{"formula": "cyclo-C(CH2CH3)CHCH(O)CHCH_ads at the Ru(10-11) surface", "xc": "rev-vdW-DF2", "d(C_ads–Ru_surf), shortest [angstrom]": 2.13, "d(O_ads–Ru_surf), shortest [angstrom]": 2.08, "longest carbon-carbon bond length in the adsorbate [angstrom]": 1.53, "carbon–oxygen bond length in the adsorbate [angstrom]": 1.45}